When monoclinic Hf$_{0.5}$Zr$_{0.5}$O$_{2}$ (P21/c) with uncompensated O vacancies on 1.56% of O sites (clamped to the polar phase's (001) plane at -2% biaxial strain, in its own lowest orientation, one quasi-random Hf16Zr16O63 cell) is calculated with r2SCAN+rVV10, the average Bader charge of Hf is 2.71 e, the average Bader charge of Zr is 2.60 e and the average Bader charge of O is -1.35 e.

We ran r2SCAN ΔSCF on r2SCAN+rVV10 geometries on a surface N atom (bonded to 5 Ti, and to Ga of the adsorbate; level with the adsorbate-free surface's top heavy atom) beside intact adsorbed GaMe3 on bare TiN(100) (coverage 0.86 per nm²) (remark: its lab check passed, but had no case like this) and found that its N 1s binding energy (referenced to the Fermi level, calibrated to one measured line) is 397.18 eV, its N 1s BE shift from the substrate signal is -0.04 eV, its initial-state contribution to the substrate-referenced nitrogen 1s binding-energy shift is -0.04 eV and its N 1s final-state shift vs. the substrate line is 0.00 eV.

When a single Mo adatom on Cu(111) with Zr in a quarter of its top layer is calculated with DFT (PBEsol) (remark: the same calculation in r2SCAN+rVV10 missed its lab check on metal adatoms; the added element's arrangement is assumed), the E$_{ad}$, free-atom reference (negative for exothermic adsorption) is -3.893 eV.

When a •N≡Ga3 center near the interface of Al$_{2}$SiO$_{5}$ on GaN(0001) (1.1 Å into the GaN from interface 2, the N face, (000-1), of GaN against Al2SiO5, total charge +1, reaction: among the atoms of N-H + H on an anion, a step that breaks N-H, Al-O, O-H, O-Al, Al-O and Al-O and forms N-H, Al-O, O-Al, Al-O, O-Al and O-H) is calculated with HISS (remark: one path at one site in one model; a more direct path may be much lower; an end point may not be fully relaxed; more than one step, with one saddle converged; not checked against measurements), the reverse reaction barrier is 2.75 eV.

We ran optB88-vdW//r2SCAN+rVV10 on the reaction HfCl4 → HfCl3* + Cl* at a full inhibitor layer of CF3COOH (bound by CF3COOH → C2O2F3* + ½ H2; 6.3 per nm²), less one molecule per cell, on clean Ru(0001) (1.57 nm² cell) (remark: not checked against measurements; includes a rearrangement of the surface; the inhibitors move aside, over an unknown barrier) and found that its reaction energy from the separated reactants to the adsorbed products is -0.95 eV.

We ran PBEsol ΔSCF on HSE06 geometries on an O atom (bonded to 2 Si at 1.61 to 1.63 Å with an angle of 140°; 1.9 Å from the defect's centre; 0.3 Å into the amorphous SiO2 from the interface) at an O vacancy with added H (charge +1; 1.3 Å into the Si from the interface) in a stack of Si(001)–SiO$_{2}$ interface model 2 (remark: atoms' shifts narrowly missed their lab check; one small model of the interface) and found that its O 1s binding energy shift relative to the average inside the defect-free amorphous SiO$_{2}$ is -0.26 eV, its ΔE$_{init}$(O 1s) relative to the mean binding energy inside defect-free a-SiO$_{2}$ is 0.79 eV and its core-hole screening part of the oxygen 1s XPS peak shift from the mean position inside the defect-free amorphous SiO$_{2}$ layer is -1.05 eV.

When F2 adsorbed on bare W(110) (coverage 0.88 per nm², reacted: split into 2 × F (on W), 1 F-F bond opened) is calculated with RPBE (remark: the same calculation in r2SCAN+rVV10 missed its lab check), the reactive chemisorption energy, gas-phase reference (negative = exothermic) is -7.22 eV.

When a vacancy on Ge's site in rutile germanium dioxide [No. 136] (charge -4, no free-carrier scattering, averaged over directions) is calculated with PBEsol (partly with r2SCAN force constants) + T-matrix and Boltzmann transport (remark: the same calculation in r2SCAN missed its lab check on dopants that give free carriers; the defect's scattering is probably a little low; the change in the bonds probably reaches beyond the atoms calculated; a lower structure may have been missed; this charge state may not be the stable one), the k$_{L}$ (300 K, defect conc. 1e17 cm⁻³) is 44.9 W m-1 K-1, the κ$_{L}$ at 300 K with 1 × 10¹⁸ defects/cm³ is 44.6 W m-1 K-1, the κ$_{L}$ at 300 K with 1 × 10¹⁹ defects/cm³ is 41.8 W m-1 K-1, the κ$_{ph}$ (T = 300 K, N$_{def}$ = 1 × 10²⁰ cm⁻³) is 28.7 W m-1 K-1 and the phonon thermal conductivity at 300 K and a defect density of 1 × 10²¹ cm⁻³ is 11.9 W m-1 K-1.

When a nickel interstitial defect in diamond (carbon) (neutral, 1e20 defects/cm³) is calculated with PBEsol (partly with r2SCAN force constants) + T-matrix and Boltzmann transport (remark: the same calculation in r2SCAN missed its lab check; from a small supercell, whose images affect the defect strongly), the suppression of the phonon thermal conductivity at 300 K is 84 % and the excess thermal resistivity at 300 K is 2.2 m K/kW.

We ran CCSD(T)//PBE0-D3(BJ) on the gas-phase reaction Mg(iBu)Cl → MgCl + iBu (remark: not checked against measurements) and found that its bond dissociation enthalpy at 298 K is 253.0 kJ/mol.

We ran hybrid DFT (HSE06) on interstitial O in amorphous Ga-Zn oxide (Ga:Zn = 2:1) (at a site where it rests at charge 0 as a peroxide ion, with O bonded to Ga at 2.04 Å, Ga at 2.21 Å, and O bonded to Zn at 1.94 Å, Ga at 2.03 Å) (remark: a learned potential made the glass; not checked against measurements, and a related check on crystals missed; a single hole may be bound too weakly; one site in one model) and found that its transition level ε(0/-1) measured down from the CBM is 1.48 eV, its transition level ε(-1/-2) measured down from the CBM is 1.98 eV, its transition level ε(0/-1) measured from the VBM is 1.83 eV and its transition level ε(-1/-2) measured from the VBM is 1.32 eV.

When the surface reaction Ta(NH)F$_{3}$(ads) + H(ads) → Ta(NH)F$_{2}$(ads) + HF(ads) on N-terminated ε-TaN(10$\bar{1}$1) is calculated with RPBE//rev-vdW-DF2 (remark: only an estimate, as no saddle converged; a reactant or product has no intact minimum), the reaction barrier referenced to the separately adsorbed reactants is 2.99 eV.